Calculated properties

compound; system; functional; remark; ΔE_r with respect to the isolated gas molecule and the empty glass host (exothermic if < 0) [eV]
amorphous Al3O3N; reaction Al-N + H2 → Al-H + H-N of one molecule with one Al-N bond, lowest found in a search over such bonds; r2SCAN+rVV10; "this method missed its lab check on reaction energies; a learned potential made the glass; the search is unsure in glasses with a metal"; 0.02